{"formula": "V_O–F complex near the a-Al2O3/a-SiO2 interface", "case": "at a depth of 0.5 Å in amorphous SiO2 from interface 1", "xc": "HSE", "remark": "one site in one model; shallow levels aren't counted; includes a wider rearrangement of the stack", "lowest-formation-energy charge state with the Fermi level at the valence band edge of amorphous Al2O3 [e]": 1, "equilibrium defect charge in the n-type limit, E_F = E_C of amorphous Al2O3 [e]": -1}
{"formula": "thermal ALD of Ni on Ni(111) from Ni(EtCp)2, then O2, then H2", "case": "doses: 10 Pa for 2 s then 100 Pa for 10 s then 100 Pa for 10 s, with 5 s purges", "xc": "a mean-field microkinetic model on rev-vdW-DF2 (worse than guessing on published processes)", "remark": "this model missed its lab check; may miss an oxide, with no Hubbard U; the model has no sink for the precursor's carbon, so any that stays limits growth; self-limited growth, with solid C favoured", "net number of Ni atoms deposited per unit area per cycle at 100 °C [atoms/nm²]": 0.63}
{"formula": "fluorinated cubic bixbyite In2O3(111) with F density 10.1 nm⁻²", "case": "etch step *InF4 + HF(g) → *InF4-F + H (on 1 F) (HF splitting its H-F bond), computational cell spanning 1.78 nm² in the surface plane", "xc": "r2SCAN+rVV10", "remark": "one edge is a state of the slab's back; the surface has many forms, and lower ones may exist", "calculated E_g of the thin slab before reaction, surface states included [eV]": 1.51}
{"formula": "(110) NiF2 surface", "case": "reaction NiI* + F* + HI(g) → NiI2* + HF(g) at a top Ni atom (originally bonded to 5 F), simulation cell with a 1.20 nm² cross-section parallel to the surface", "xc": "r2SCAN+rVV10", "remark": "not checked against measurements", "ΔE_uptake of the ligand [eV]": 0.87}